According to DFT-HSE06, Tl2PbO4 (Fd-3m) has a magnetic moment per atom of 0.00 Bohr magnetons per atom. At the DFT-r2SCAN level, the (001) surface plane of CsNaSe (P4/nmm) shows an ionization energy of 2.75 eV.